DFT results

Crystal  Symmetry  Theory  Average volume per atom [A^3/atom]
D023 hafnium trialuminide  I4/mmm, #139  r2SCAN  16.9
Zr2PbC  P63/mmc  PBEsol  18.2
Hg2CdS3  Cmc21  r2SCAN+rVV10  25.4
calcium indium chloride CaIn2Cl4  Pbam, #55  r2SCAN  30.9